Calculated properties

- amorphous 2:1:1 indium-gallium-zinc oxide, O atom (neighbours Ga at 1.87 Å (which has 5 O), In at 2.06 Å (6 O), In at 2.10 Å (5 O)), defect-free, quenched sample 3, 1 eV broadening, energy scale calibrated to ZnO's measured peak: r2SCAN with a full core hole (remark: not checked against measurements; a learned potential made the glass) O K-edge absorption intensity at the top of peak 1 of 3 (as a cross section) 0.77 Mb, cross section at the 2nd of 3 maxima in the O K-edge NEXAFS 0.80 Mb, absolute height of the 3rd of 3 oxygen K-edge absorption peaks 0.88 Mb
- amorphous In-Ga-Zn oxide (In:Ga:Zn = 1:2:1), O atom (neighbours Ga at 1.89 Å (which has 4 O), Ga at 1.89 Å (4 O), Ga at 1.98 Å (5 O)), defect-free, quenched sample 3, 1 eV broadening, energy scale calibrated to ZnO's measured peak: r2SCAN with a full core hole (remark: not checked against measurements; a learned potential made the glass) O K-edge absorption intensity at the top of peak 1 of 3 (as a cross section) 1.24 Mb, cross section at the 2nd of 3 maxima in the O K-edge NEXAFS 1.03 Mb, absolute height of the 3rd of 3 oxygen K-edge absorption peaks 0.48 Mb
- a-InGaZnO₄ at a low density of 5.24 g/cm³, O atom (neighbours Ga at 1.91 Å (which has 4 O), Zn at 1.92 Å (4 O), Ga at 1.94 Å (4 O), Zn at 2.43 Å (4 O); 2.71 Å from the defect) at an O vacancy (charge +2; the missing O was bonded to 2 In and 2 Zn; nearest metals In at 2.0 Å, Zn at 2.2 Å, Zn at 2.3 Å, Ga at 3.4 Å and Ga at 3.8 Å), 1 eV broadening, energy scale calibrated to ZnO's measured peak: r2SCAN with a full core hole (remark: not checked against measurements; a learned potential made the glass; includes a lasting rearrangement of the glass) O K-edge absorption intensity at the top of peak 1 of 4 (as a cross section) 1.50 Mb, cross section at the 2nd of 4 maxima in the O K-edge NEXAFS 0.60 Mb, absolute height of the 3rd of 4 oxygen K-edge absorption peaks 0.58 Mb, σ_peak (O K-edge, peak 4 of 4) 0.51 Mb
- a-InGaO (In:Ga = 1:1), mean spectrum of 32 random O atoms, defect-free, 1 eV broadening, energy scale calibrated to ZnO's measured peak: r2SCAN with half a core hole (remark: not checked against measurements; a learned potential made the glass) O K-edge absorption intensity at the top of peak 1 of 2 (as a cross section) 0.89 Mb, cross section at the 2nd of 2 maxima in the O K-edge NEXAFS 0.93 Mb
- amorphous 1:1:2 indium-gallium-zinc oxide, O atom (neighbours Ga at 1.82 Å (which has 4 O), Zn at 1.90 Å (5 O), Zn at 2.03 Å (4 O), Zn at 2.22 Å (5 O)), defect-free, quenched sample 4, 1 eV broadening, energy scale calibrated to ZnO's measured peak: r2SCAN with half a core hole (remark: not checked against measurements; a learned potential made the glass) O K-edge absorption intensity at the top of peak 1 of 4 (as a cross section) 0.94 Mb, cross section at the 2nd of 4 maxima in the O K-edge NEXAFS 1.07 Mb, absolute height of the 3rd of 4 oxygen K-edge absorption peaks 1.01 Mb, σ_peak (O K-edge, peak 4 of 4) 0.54 Mb
- amorphous 2:1:2 indium-gallium-zinc oxide, O atom (neighbours Zn at 2.05 Å (which has 4 O), In at 2.16 Å (5 O), In at 2.32 Å (5 O), In at 2.32 Å (5 O)), defect-free, quenched sample 1, 1 eV broadening, energy scale calibrated to ZnO's measured peak: r2SCAN with half a core hole (remark: not checked against measurements; a learned potential made the glass) O K-edge absorption intensity at the top of peak 1 of 4 (as a cross section) 1.33 Mb, cross section at the 2nd of 4 maxima in the O K-edge NEXAFS 0.69 Mb, absolute height of the 3rd of 4 oxygen K-edge absorption peaks 0.71 Mb, σ_peak (O K-edge, peak 4 of 4) 0.50 Mb
- amorphous 1:3:2 indium-gallium-zinc oxide, O atom (neighbours Ga at 1.85 Å (which has 4 O), Ga at 1.89 Å (4 O), Ga at 1.96 Å (5 O)), defect-free, quenched sample 4, 1 eV broadening, energy scale calibrated to ZnO's measured peak: r2SCAN with half a core hole (remark: not checked against measurements; a learned potential made the glass) O K-edge absorption intensity at the top of peak 1 of 2 (as a cross section) 1.45 Mb, cross section at the 2nd of 2 maxima in the O K-edge NEXAFS 0.99 Mb
- amorphous In-Zn oxide (In:Zn = 1:3), O atom (of a hydroxyl; neighbours Zn at 2.02 Å (which has 4 O), In at 2.23 Å (6 O), In at 2.50 Å (6 O); H at 0.993 Å; 0.99 Å from the defect) at interstitial H (charge +1; as a hydroxyl; nearest metals Zn at 2.1 Å, Zn at 2.4 Å, In at 2.6 Å, In at 2.7 Å and Zn at 2.7 Å), 1 eV broadening, energy scale calibrated to ZnO's measured peak: LAK with a full core hole on r2SCAN geometries (remark: not checked against measurements; a learned potential made the glass; includes a lasting rearrangement of the glass) O K-edge absorption intensity at the top of peak 1 of 4 (as a cross section) 0.80 Mb, cross section at the 2nd of 4 maxima in the O K-edge NEXAFS 0.98 Mb, absolute height of the 3rd of 4 oxygen K-edge absorption peaks 1.08 Mb, σ_peak (O K-edge, peak 4 of 4) 0.51 Mb